Mo [Im-3m, No. 229], ordered substitutional alloy with V occupying 1/16 of the Mo sites, Mo15V (Pm-3m), neutral cell, [100] uniaxial tension with lateral and shear stresses relaxed by GGA-PBEsol (remark: not checked against measurements; earlier instabilities weren't tested) → ideal tensile strength σ_ideal at the first Cauchy stress maximum 29.9 GPa, engineering strain at the peak of the tensile stress–strain curve 12.5 %
bixbyite Y2O3, silicon-on-yttrium substitution (SiY), Y site type: 6 × O at mean 2.28 Å, spin polarization 1 μB at q = 0 and 0 μB at q = -1, metastable minimum used for q = 0 by r²SCAN (remark: it has rearranged away from the named sites; one charge is never the lowest (negative U); such energies were too low in their lab check) → vertical luminescence energy for conduction-band electron capture, initial defect charge 0 0.23 eV, vertical photoionisation energy for electron release from charge state -1 2.99 eV
amorphous SiO2 with 2.1 OSiMe3 and 2.1 OH per nm², C atom (in C4H13HfO4; bonded to 3 H and O; C-O 1.44 Å) of reacted Hf(OMe)4 (turned into C4H13HfO4 (with H from the slab, on O)), coverage 0.69 per nm² by r²SCAN on r²SCAN+rVV10 geometries (remark: one small patch, and a learned potential made the glass; the surface is metastable, as it has a lower form; other products may be lower) → ground-state q_Bader(C) 0.45 e, Bader charge on C in the core-hole state, including the charge of the hole -0.61 e, increase in the adsorbate's Bader electron population with the core hole (an overestimate of the charge transfer) 0.09
Al(CH3CH(CH2)CH3)3I adsorbed on Al/Cu-terminated η2-CuAl(001) (axes b < c < a) by rev-vdW-DF2 → net Bader charge of the adsorbate -0.90 e, work-function difference between the surface with and without the adsorbate, one adsorbate per 1.48 nm² 0.16 eV, highest harmonic vibrational frequency of the adsorbate 3012 cm⁻¹